[LC-ωPBE-D3(BJ)/SMD//B3LYP-D4] aqueous cleavage of the Ti-N bond of Ti(OOH)(OH)2-NHTi(OH)3 (a cluster model of titanium nitride in peroxide) by HCl, 3 further explicit waters, etchant at 1 mol/L, its parts already together, a path on which the metal first binds the new group (remark: this method missed its lab check; rough, as its top isn't a saddle; the metal has fewer neighbors than in many solids, so may react far more easily than its film; the metal may hold too few waters; ωB97M-V's barriers on metals are below measured ones; forms with a further bridge, which can be much lower, were left out): Gibbs energy barrier at 25 °C (largest rise from the reactants or any minimum reached first) = 61.2 kJ/mol, log10 of the Eyring rate per bond in s⁻¹ (25 °C, 1 mol/L of preassociated etchant) = 2.1
[ωB97M-V/C-PCM//B3LYP-D4] aqueous cleavage of the Ge-Ge bond of Ge(OGeH3)3-GeH3 (a cluster model of germanium under its native oxide) by F⁻, 3 further explicit waters, etchant at 1 mol/L, associative path (remark: this method missed its lab check; rough, as its top isn't a saddle; ωB97M-V's barriers for Ge and SiGe are far above those from measured etch rates): Gibbs energy barrier at 25 °C (largest rise from the reactants or any minimum reached first) = 129.6 kJ/mol, log10 of the Eyring rate per bond in s⁻¹ (25 °C, 1 mol/L of etchant) = -9.9
[ωB97M-V/SMD//B3LYP-D4] aqueous-phase Si–N bond cleavage by H2O in the silicon nitride model cluster SiF₃-NHSiH₃, 6 further explicit waters, in pure water, associative path (remark: this method missed its lab check; rough, as its top isn't a saddle; ωB97M-V's Si-N barriers are far below those from measured etch rates): Gibbs energy barrier at 25 °C (largest rise from the reactants or any minimum reached first) = 25.8 kJ/mol, log10 of the Eyring rate per bond in s⁻¹ (25 °C, in pure water) = 8.3
[r2SCAN-D4/SMD//B3LYP-D4] the aqueous cleavage of the Si-N bond of Si(CH2SiH3)(OH)2-NHSiH3 (a cluster model of SiCN) by HF with HCl, 3 further explicit waters, etchant at 1 mol/L, its parts already together, associative path (remark: this method missed its lab check; ωB97M-V's Si-N barriers are far below those from measured etch rates): Gibbs energy barrier at 25 °C (largest rise from the reactants or any minimum reached first) = 25.4 kJ/mol, log10 of the Eyring rate per bond in s⁻¹ (25 °C, 1 mol/L of preassociated etchant) = 8.4
[r2SCAN-D4/SMD//B3LYP-D4] the aqueous oxidation of the Si-Si bond of SiH3-SiH3 (a cluster model of silicon) by HO2⁻, 1 further explicit water, etchant at 1 mol/L, an alternative to the lowest path found, multistep oxidation (remark: this method missed its lab check; with so few waters the barrier may be far off): Gibbs energy barrier at 25 °C (largest rise from the reactants or any minimum reached first) = 26.5 kJ/mol
[ωB97M-V/SMD//B3LYP-D4] the aqueous cleavage of the Si-N bond of Si(NH2)3-NH2 (a cluster model of silicon nitride) by H3PO4 with H3O⁺, 3 further explicit waters, etchant at 1 mol/L, its parts already together, associative path (remark: this method missed its lab check; ωB97M-V's Si-N barriers are far below those from measured etch rates): Gibbs energy barrier at 25 °C (largest rise from the reactants or any minimum reached first) = 58.8 kJ/mol, log10 of the Eyring rate per bond in s⁻¹ (25 °C, 1 mol/L of preassociated etchant) = 2.5